Simulation summary

BaCdAlSi2 [P3m1], neutral Cd vacancy defect, 30-atom cell, from the pure elements
functional: DFT-PBE
formation enthalpy: 0.2 eV

TiSnS2Se2 [Cm]
functional: PBE+D3(BJ)
Fermi-level density of states: 0.244 states/eV per atom

Rb2GeS3 [C2/m], Br substituting for S (site 1 of 3), 5.56% Br
functional: DFT-PBE
total spin moment ms of the cell: 1.001 μ_B
max. atomic spin moment ms: 0.226 μ_B

Ge3Si3N8 [P-6], neutral Si-on-Ge antisite, 28-atom cell
functional: DFT-PBEsol
theoretical largest Eg near the Fermi energy: 3.146 eV
theoretical gap between the highest occupied and lowest unoccupied levels: 3.146 eV

ZrTiGe2Si2 [C2], (100) surface, 4.4 Å film
functional: DFT-r2SCAN
work function φ: 4.1 eV

SrAl4 (100) surface [I4/mmm], 6.6 Å film
functional: DFT-PBE
average DOS within approximately ±0.2 eV of the Fermi level: 0.508 states/eV per atom

Mg3Zn2O5 (001) surface [Immm], 15.0 Å film
functional: WC
remark: doubtful: it includes the strain energy of another functional's geometry
surface energy per unit area: 2.1 J m-2

ThBiSe [P4/nmm], substitutional Zr on the Th site, 1 in 8
functional: DFT-PBEsol
remark: doubtful
average DOS within approximately ±0.4 eV of the Fermi level: 0.634 states/eV per atom